Simulation summary

We ran rev-vdW-DF2 on C2H3AgClN (space group P21/m) (at 4.5 GPa) and found that its calculated VBM–CBM gap is 2.81 eV.
When triclinic Sb4Ta2O11 (space group #2) (-1.5% biaxial strain in the (001) plane) is calculated with HSE, the calculated VBM–CBM gap is 3.68 eV.
We ran GGA-PBEsol on trigonal RuAg4Cu5 (space group #156) and found that its calculated VBM–CBM gap is 0.00 eV.
We ran r²SCAN on monoclinic Ta8Nb3 (space group #12) (at 4.5 GPa) and found that its calculated VBM–CBM gap is 0.00 eV.
When CaAu4As2 (space group R-3m) is calculated with HSE, the calculated VBM–CBM gap is 0.00 eV.
We ran GGA-PBEsol on monoclinic Cr3Te2Se2 (space group #12) and found that its calculated VBM–CBM gap is 0.00 eV.
We ran DFT-LDA on BaCu2Ge (space group P63/mmc) and found that its calculated VBM–CBM gap is 0.00 eV.
We ran PBEsol+U on cubic Ba2UPbO6 (space group #225) and found that its calculated VBM–CBM gap is 2.15 eV.
We ran HSE on zinc blende Si0.5Ge0.5 (space group #216) and found that its calculated VBM–CBM gap is 1.13 eV. Experiment gives Si0.5Ge0.5 (alloy, amorphous) an optical gap of 1.43 eV (film, hydrogenated a-Si,Ge:H, about 50 at.% Ge, magnetron sputtered, Tauc plot).
When tetragonal LaBaO2Br (space group #107) (on the lattice of LaPbO2Br) is calculated with HSE, the calculated VBM–CBM gap is 4.57 eV.
We ran r²SCANh on monoclinic C6H2F4O2 (space group #14) (at 0.5 GPa) and found that its calculated VBM–CBM gap is 4.08 eV.
We ran r²SCAN on rhombohedral Rb2KAg3Sb2 (space group #166) (-1% biaxial strain in the (10-10) plane) and found that its calculated VBM–CBM gap is 1.52 eV.